First-principles data

According to HSE06, a vacancy–Ga defect pair (V_In–Ga_Zn) in ZnGaInO4 [#10] (Ga and Zn ordered in rows, charge -1, spin 1/2, on the In site with 6 O at a mean 2.19 Å, about Cs symmetry, nucleus: Ga with 4 O at 1.81 to 1.90 Å, part of the defect, 5.72 Å from the atom with the most spin) (remark: the isotropic part lacks core polarization) has a principal ⁶⁹Ga hyperfine value (smallest in size) of -0.07 MHz, a principal ⁶⁹Ga hyperfine value (middle in size) of -0.11 MHz and a principal ⁶⁹Ga hyperfine value (largest in size) of 0.19 MHz.
At the HSE06 level, a H–P defect pair (H_i–P_N) in GaN (charge 0, spin 1/2, about Cs symmetry, nucleus: Ga with 3 N at 1.93 Å and 1 P at 2.22 Å, 2.51 Å from the atom with the most spin, mean of 2 alike) (remark: this charge is never the stable one; the isotropic part lacks core polarization) shows a principal ⁶⁹Ga hyperfine value (smallest in size) of 103 MHz, a principal ⁶⁹Ga hyperfine value (middle in size) of 103 MHz and a principal ⁶⁹Ga hyperfine value (largest in size) of 126 MHz.
According to HSE06, an interstitial N atom (N_i) in monoclinic Ga2O3 (charge +1, spin 1, about Cs symmetry, nucleus: Ga with 4 O at 1.79 to 2.01 Å, 2.69 Å from the atom with the most spin) (remark: the isotropic part lacks core polarization) has a principal ⁶⁹Ga hyperfine value (smallest in size) of 20.5 MHz, a principal ⁶⁹Ga hyperfine value (middle in size) of 20.8 MHz and a principal ⁶⁹Ga hyperfine value (largest in size) of 36.5 MHz.